r2SCAN on r2SCAN+rVV10 geometries predicts that a C atom (bonded to 3 C) of intact adsorbed Ru(EtCp)2 on clean Cu(100) (coverage = 0.99/nm2) (remark: partly dissociated, with a bond stretched by over 18%) has a Bader charge of C (ground state) of -0.03 e, a Bader charge of C (with the core hole, counting its charge) of -1.22 e and an adsorbate's gain of Bader electrons with the core hole (which overstates the charge transfer) of 0.76.